DFT results

formula; symmetry; system; method; HSE06 exfoliation energy without dispersion correction [meV/Å^2]
6R-TaS2; -; scheme: MBD-FI, parts: layers; HSE06 without dispersion (on r²SCAN+rVV10's structures); -0.5
Co2TiSi4O12; P-1; scheme: MBD-FI, parts: layers; HSE06 without dispersion (on r²SCAN+U+rVV10's structures); -2.7
rhombohedral PdSnTe3; R-3m, rhombohedral; scheme: MBD-FI, parts: layers; HSE06 without dispersion (on r²SCAN+rVV10's structures); 8.6
monoclinic GeSeS; P21/c, monoclinic; scheme: MBD-FI, parts: layers; HSE06 without dispersion (on r²SCAN+rVV10's structures); -1.4
pyrochroite Mn(OH)2; -; scheme: MBD-FI, parts: layers; HSE06 without dispersion (on r²SCAN+U+rVV10's structures); 9.6
orthorhombic RbTe3; Cmcm, orthorhombic; scheme: MBD-FI, parts: layers; HSE06 without dispersion (on r²SCAN+rVV10's structures); 1.0
trigonal CaAu(BF4)F6; P3, trigonal; scheme: MBD-FI, parts: layers; HSE06 without dispersion (on r²SCAN+rVV10's structures); -1.5
Nb5S8F2; R3m; scheme: MBD-FI, parts: layers; HSE06 without dispersion (on r²SCAN+rVV10's structures); -1.3
InGaS3; P3c1; scheme: MBD-FI, parts: layers; HSE06 without dispersion (on r²SCAN+rVV10's structures); 2.0
monoclinic Cd2Al4Cr3Te12; C2/m, monoclinic; scheme: MBD-FI, parts: layers; HSE06 without dispersion (on r²SCAN+rVV10's structures); -1.7
rhombohedral NaSnP; R3m, rhombohedral; scheme: MBD-FI, parts: layers; HSE06 without dispersion (on r²SCAN+rVV10's structures); 60.2
orthorhombic Zn(NH2)F; Pmm2, orthorhombic; scheme: MBD-FI, parts: layers; HSE06 without dispersion (on r²SCAN+rVV10's structures); 21.0
trigonal CrOF; P-3, trigonal; scheme: MBD-FI, parts: layers; HSE06 without dispersion (on r²SCAN+U+rVV10's structures); -4.4
Si4B2O11; C2/m; scheme: MBD-FI, parts: layers; HSE06 without dispersion (on r²SCAN+rVV10's structures); -1.4
rhombohedral Na2Sn(OH)6; R-3, rhombohedral; scheme: MBD-FI, parts: layers; HSE06 without dispersion (on r²SCAN+rVV10's structures); 9.6
V2O5; C2/m; scheme: MBD-FI, parts: layers; HSE06 without dispersion (on r²SCAN+D4's structures); -3.2
orthorhombic Bi3SbSe6; Pmc21, orthorhombic; scheme: MBD-FI, parts: layers; HSE06 without dispersion (on r²SCAN+rVV10's structures); 6.5
monoclinic HfTe3; P21/m, monoclinic; scheme: MBD-FI, parts: layers; the tool for HSE06 with many-body dispersion; 1.8